Simulation summary

When NbTaRuCo5 in Pmm2 is calculated with PET-MAD-S 1.6 (machine-learned potential), the volume per atom is 12.2 Å³/atom.
We ran SevenNet-l3i5 (machine-learned potential) on ZnGa2PbO6 in P-6m2 and found that its heat of formation is -1.08 eV/atom.